crystal, space group, functional, result
tetragonal intermetallic Mg₂TaPt₉, P4/mmm, r2SCAN, DOS at EF with SOC 0.71 per eV per atom; cohesion energy calculated with SO coupling 5.46 eV atom⁻¹
tetragonal intermetallic ZnGa₂Sn₂, P4/mbm, r2SCAN, DOS at EF with SOC 0.41 per eV per atom